Calculated properties

Mg3La3NiPd2 (space group P-62m), -1% biaxial strain in the (10-10) plane by HSE06 -> N(E) within ~0.2 eV of E<sub>F</sub> 0.595 states/eV per atom, strain-induced change in total energy 1.041 meV per atom, mean in-plane normal stress in the tension-positive convention -0.710 GPa
Pb2NiWO6 (space group C2/m) by r2SCAN -> atomic volume 12.6 Å3/atom
Ni<sub>5</sub>RuTaW (space group Amm2, no. 38) by r2SCAN -> ΔE<sub>f</sub> -0.18 eV per atom
Cd<sub>3</sub>S<sub>5</sub>Se<sub>2</sub>Zn<sub>4</sub> (space group R3m, no. 160) by HSE06 -> calculated energy band gap 1.68 eV